First-principles data

crystal; symmetry; system; method; result
BiAgSrBa; F-43m; -; PBEsol+D3; computed bandgap 0.00 eV
SnIn5Sb3Te; P1; -3.6% uniaxial deformation along [010], cell otherwise fixed; r²SCAN; "average nearest-neighbor distance ⟨d_NN⟩ 2.785 Å; shortest Sb–neighbor distance in the first coordination shell 2.787 Å; longest Sb bond length in the first coordination shell 2.822 Å"
In2RhPt; P4/mmm; -; GGA-PBEsol; "electronic density of states near the Fermi level (within about 0.2 eV) 0.391 states/eV per atom; shear modulus (VRH average) 51.55 GPa; Hill Young's modulus E_H 140.5 GPa; single-crystal elastic constant C11 225.8 GPa; single-crystal elastic constant C12 125.8 GPa; single-crystal elastic constant C13 154.0 GPa"
SrCa5Te6; C2/m; -; HSE; volume per atom 33.3 A^3/atom
Al3GaN4; P-43m; biaxially strained by +1.5% in the (111) plane; r²SCAN; "total energy per atom referenced to zero strain 7.085 meV/atom; avg. in-plane stress (+ = tension) 7.181 GPa"
SnAu4Cu; C2/m; -; GGA-PBEsol; "crystallographic density D_x 15.64 g/cm³; average nearest-neighbor distance ⟨d_NN⟩ 2.715 Å; lattice parameter along the a axis 9.493 Å; lattice parameter b 3.515 Å; cell parameter along the c axis 6.614 Å; conventional unit cell angle β 111.1 deg"
SnCa2F8; C2/m; -; HSE; computed bandgap 7.10 eV
Al3B2P3As2; R3m; biaxially strained by +1.5% in the (0001) plane; r²SCAN; softest optical mode frequency at q = 0 (negative if unstable) 71.10 1/cm